vdW-DF3-opt2 run on La8GeSe4S3 in R-3m, No. 166, neutral Se vacancy (V_Se) (site 1 of 2), supercell size: 32 atoms finished: average DOS within approximately ±0.4 eV of the Fermi level = 0.551 states/eV per atom
PET-OMat-S (machine-learned potential) run on Ba4Sr2Ca3 in C2/m, No. 12 finished: formation energy from the elements = 0.03 eV atom⁻¹
HSE run on (10-10) TiMn2O6 surface in P-31m, No. 162, 16.5 Å thick film (remark: not the ground state) finished: E_vac − E_VBM = 6.81 eV
mBJ run on Mg2Cd4S3Se3 in P2/m, No. 10, neutral F interstitial (F_i), supercell size: 24 atoms finished: calculated maximum bandgap in the neighbourhood of the Fermi energy = 0.413 eV, calculated energy gap between occupied and unoccupied states = 0.413 eV
OFR2 run on Mg2Sc2RhAg3 in I4/mmm, No. 139 (remark: doubtful: it includes the strain energy of another functional's geometry) finished: excess enthalpy over a mechanical mixture of P4/mmm Sc4RhAg3 and P4/mmm Mg4RhAg3 = -15.89 meV per atom
MACE-MPA-0 (machine-learned potential) run on La2Y2Ge2O in I4/mmm, No. 139 finished: formation energy from the elements = -1.47 eV atom⁻¹
r²SCAN run on Th3Sb4 in I-43d, No. 220, Ge substitutional on Sb (Ge_Sb), on 1 of 16 sublattice sites finished: a = 9.431 Å, average nearest-neighbor distance at the 9-coordinate dopant site = 3.304 Å, relative variation of the volume per atom = -1.051 %
rev-vdW-DF2 run on WReS4 in P-1, sheet, 2 layers finished: E_vac − E_VBM = 5.85 eV
r2SCAN+D3(BJ)-ATM run on Ru5Al6 in C2/m, No. 12, neutral native Ru interstitial (Ru_i), 33-atom simulation cell, Al-rich chemical potentials finished: formation energy = -0.14 eV
r2SCAN+D3(BJ)-ATM run on Ba6ZrS8 in Fm-3m, No. 225, neutral S vacancy (V_S) (6-fold site), supercell size: 30 atoms (remark: doubtful) finished: net spin magnetisation per cell = 0.331 Bohr magnetons, maximum site-projected spin moment = 0.010 Bohr magnetons
GGA-PBEsol run on BaMnFeP2, film with its surfaces parallel to the (100) planes, approximately 8 Å thick, with Co on the outermost Mn sites finished: magnetic moment per atom = 0.33 μB/atom
HSE run on Au5Cu7 in C2/m, No. 12, neutral Cu vacancy (V_Cu) (site 1 of 4), 36-atom simulation cell, Cu-rich chemical potentials (remark: doubtful: it includes the strain energy of another functional's geometry) finished: formation energy = 0.80 eV
TM run on CrFe2Ni5 in I4/mmm, No. 139 finished: average DOS within approximately ±0.4 eV of the Fermi level = 1.111 states/eV per atom, near-EF spin polarization = -9.45 %, maximum site-projected spin moment = 2.478 Bohr magnetons
GGA-PBEsol run on Hg2NBr (bromide of Millon's base) in P6_3/mmc, No. 194, Se substitutional on Br (Se_Br) (6-fold site), on 1 of 8 sublattice sites finished: net spin magnetisation per cell = 1 Bohr magnetons, maximum site-projected spin moment = 0.723 Bohr magnetons
vdW-DF run on ordered Zr2.5Ti0.5Zn2 in P4/mmm, No. 123 finished: average DOS within approximately ±0.4 eV of the Fermi level = 0.850 states/eV per atom
HSE run on CaInClBr2 in Cmcm, No. 63, neutral Cl vacancy (V_Cl), 30-atom supercell, referenced to the pure elements (remark: doubtful: it includes the strain energy of another functional's geometry) finished: formation energy = 3.86 eV
PBEsol+DMFT run on A15 V3Al finished: calculated electronic band gap = 0.00 eV [observed: band gap 0 eV (A15, a metal, no gap)]
r²SCAN run on (110) MgPt2Al surface in P4/mmm, No. 123, 6.1 Å thick film finished: avg. NN distance rNN = 2.614 Å, z_max − z_min of the slab's atomic positions = 4.417 Å, minimum atomic pair distance r_min = 2.475 Å
r²SCAN run on (110) Sr4O3F2 surface in C2/m, No. 12, 10.2 Å thick film finished: E_vac − E_CBM = 1.22 eV
HSE run on GaBAs2 in P3m1, No. 156 finished: a = 3.670 Å, c = 6.184 Å, crystallographic density Dx = 5.304 g/cm³, avg. NN distance rNN = 2.182 Å, minimum atomic pair distance r_min = 2.082 Å
r²SCAN run on Ba2ZrTiO6 in P4mm, No. 99, Bi substitutional on Zr (Bi_Zr), on 1 of 4 sublattice sites finished: substitution energy = 8.86 eV
r²SCAN run on Fr3FeF6 in Fm-3m, No. 225 finished: a = 9.635 Å
HSE run on (10-10) Cu2FeAlO4 surface in P-3m1, No. 164, 12.2 Å thick film finished: magnetic moment per atom = 0.62 μB/atom
WC run on Li2FeAlO4 in Pmn2_1, No. 31, neutral Li vacancy (V_Li), supercell size: 32 atoms finished: net spin magnetisation per cell = 19 Bohr magnetons, maximum site-projected spin moment = 3.756 Bohr magnetons